DFT results

DD-r2SCANH with spin-orbit coupling run on Mg2ZnN2 (space group C2/c) finished: calculated energy band gap = 2.56 eV
r2SCAN+rVV10 run on Cd₃GaSb₃ (space group Pna2₁) finished: calculated energy band gap = 0.00 eV
GW (G0W0 from HSE06) run on AuGaTe2 (space group I-42d), start: HSE06 finished: calculated energy band gap = 0.37 eV
r²SCAN run on CuCo₃S₄ (space group I-42m) finished: calculated energy band gap = 0.00 eV
DD-r2SCANH run on Li₂MgSiO₄ (space group I-4) finished: calculated energy band gap = 9.19 eV
GW (G0W0 from r2SCAN) run on KH (space group Fm-3m), start: r²SCAN finished: calculated energy band gap = 6.32 eV
HSE06 run on AgInSnSe₄ (space group I-4) finished: calculated energy band gap = 1.56 eV [expt.: AgInSnSe4 (tetragonal): band gap = 0.94 eV]
HSE06 run on LiCu₃S₂ (space group P2₁) finished: calculated energy band gap = 1.47 eV